Calculated properties

PBEsol gives the Sr-Ga compound Sr3Ga (space group No. 123) a cell parameter a of 3.954 Å, a lattice parameter c of 10.06 Å, a density of 3.511 g/cm³ and a mean nearest-neighbour distance of 3.478 Å.
r2SCAN+D3(BJ)-ATM gives the Os-Pd compound OsPd8 (space group No. 139) a DOS within ~0.2 eV of EF of 1.173 states/eV per atom, a spin polarization near the Fermi level of 0.17 % and a highest spin moment of any atom of 1.574 μB.
r2SCAN+rVV10 gives Mo5Pt3Ni2 (space group Cm) (at 10 GPa) a DOS within ~0.2 eV of EF of 0.782 states/eV per atom.
PBEsol+SOC predicts that MnRhCoAl (space group F-43m) has a DOS within ~0.4 eV of EF of 0.621 states/eV per atom, a highest spin moment of any atom of 2.975 μB and a maximum on-site orbital magnetic moment (absolute value) of 0.026 μB.
PET-MAD-S 1.6 (machine-learned potential) gives Sc5InN6 (scandium indium nitride) (space group No. 123) a bulk elastic modulus of 195 GPa.
MACE-MPA-0 (machine-learned potential) predicts that Co (space group P4132) (-1.2% biaxial strain in the (001) plane) has an E_strain of 3.238 meV atom⁻¹ and a direction-averaged in-plane stress σip (positive for tension) of -3.952 GPa.
OFR2 predicts that Sr2PtCoSi2 (space group P-4m2) (+1.6% biaxial strain in the (001) plane) has an atomic volume of 23.3 Å³ per atom.
rev-vdW-DF2 gives HfS2Br2 (space group No. 12) a conduction-band effective mass of 1.23 m_0.
r2SCAN predicts that NbSnAs (space group P4/nmm) has an atomic volume of 20.0 Å³ per atom.
PET-MAD-S 1.6 (machine-learned potential) gives the Ca-Ag-Bi compound CaAgBi2 (space group No. 129) an atomic volume of 27.1 Å³ per atom.
HSE06 predicts that Nb7Ni (space group R-3m) (remark: doubtful: it includes the strain energy of another functional's geometry) has a formation enthalpy of 0.01 eV per atom.
PET-MAD-S 1.6+D3(BJ) (machine-learned potential) predicts that C28H12F4N4O2S2 (space group No. 2) (at p = 1 GPa) (remark: without LO-TO splitting) has a top zone-centre optical mode of 3207 1/cm.
r2SCAN gives CaPt2ZnGe (calcium platinum zinc germanide) (space group No. 129) a DOS within ~0.2 eV of EF of 0.450 states/eV per atom, a c11 of 135.7 GPa, a c12 of 75.55 GPa, a c13 of 108.9 GPa, a c33 of 186.2 GPa and a c44 of 39.33 GPa.
PBEsol predicts that Sn2Si5C4Ge3 (space group No. 160) (at p = 1 GPa) has a calculated band-gap energy of 0.00 eV.
LDA+SOC predicts that PtTeO (space group No. 123) has a calculated band-gap energy of 0.00 eV.
PBEsol gives CaCuOS (space group No. 129) an atomic volume of 17.6 Å³ per atom.
PET-MAD-S 1.6+D3(BJ) (machine-learned potential) gives C34H20F4O2 (space group No. 2) (remark: without LO-TO splitting) a top zone-centre optical mode of 3234 1/cm.
HSE06+D3 gives carbon diselenide (CSe2) (space group No. 136) a calculated direct band gap of 3.233 eV, a c11 of 2.76 GPa, a c12 of 2.83 GPa, a c13 of 2.49 GPa, a c33 of 4.02 GPa and a c44 of 0.96 GPa.
r2SCAN+D3(BJ) predicts that Zr4SnSe10 (space group C2/m) has a formation enthalpy of -1.33 eV per atom.
HSE06 gives CsNaPdSe2 (cesium sodium palladium selenide) (space group No. 44) a calculated direct band gap of 1.988 eV and a directionally averaged hole effective mass (harmonic mean) of 0.695 m_0.
LDA predicts that AlGeSb (space group P-3m1) has a DOS within ~0.2 eV of EF of 0.079 states/eV per atom.
r2SCAN predicts that NbPtS4 (niobium platinum sulfide) (space group No. 10) has a DOS within ~0.2 eV of EF of 0.582 states/eV per atom.
PBEsol+U+SOC predicts that RbFeF6 (rubidium iron fluoride) (space group No. 166) has a highest spin moment of any atom of 2.708 μB and a maximum on-site orbital magnetic moment (absolute value) of 0.003 μB.
HISS+SOC gives the Au-Bi compound AuBi (space group No. 194) a calculated band-gap energy of 0.00 eV.
HISS gives the W-Ru-Ag compound W4Ru5Ag (space group No. 12) (lattice fixed to that of Nb4Ru5Ag) a DOS within ~0.2 eV of EF of 0.373 states/eV per atom.
LDA predicts that Sn4SSeTe2 (space group Cmmm) (at 2 GPa) has a calculated band-gap energy of 0.00 eV.
SevenNet-0 (machine-learned potential) gives CaLuSeS (space group No. 99) a lowest optical-branch frequency at the BZ center (negative for an imaginary mode) of 45.02 1/cm.
PBEsol gives the La-Co-Zn compound LaCo2Zn2 (space group No. 139) (lattice fixed to that of LaPt2Zn2) a transverse elastic wave velocity in the polycrystal of 1.728 km s⁻¹ and a θD^el of 214.3 K.
MACE-MPA-0+D3(BJ) (machine-learned potential) gives δ-Gd6UO12 an atomic volume of 14.6 Å³ per atom.
PET-OMAD-S (machine-learned potential) predicts that In3Al3As4P2 (space group No. 8) (remark: without LO-TO splitting) has a top zone-centre optical mode of 399 1/cm.
HSE06 predicts that rhombohedral LaFeO3 (space group R-3c) (+2% uniaxial strain along [11-20], other dimensions held) (remark: doubtful: the cells may differ in a second way, such as a distortion that only some of them made, so their differences needn't come from the stated change) has a magnetic moment of 1.00 μB/atom. When unstrained LaFeO3 (orthorhombic perovskite, Pnma) is measured, the saturation moment per atom is 0.0088 μB (single crystal, in a saturating field, weak ferromagnetic moment of canted antiferromagnet, bulk).
PBEsol predicts that the Cr-Rh-Co-Al compound CrRh4CoAl2 (space group No. 123) has a formation enthalpy of -0.47 eV per atom.